Q: What does DFT (r2SCAN) give for Hf5Sn2 in C2/m?
A: The E_f is -0.3 eV/atom.

Task: estimate the DFT (r2SCAN) result for HfRhGa in Pnma.
Answer: E_f -0.8 eV/atom

Q: What does DFT (r2SCAN) give for LiFe6Ga6 in Immm?
A: The E_f is -0.2 eV/atom.

Q: What does hybrid DFT (HSE06) give for CaIn2P2 in P6_3/mmc?
A: The E_f is -0.7 eV/atom.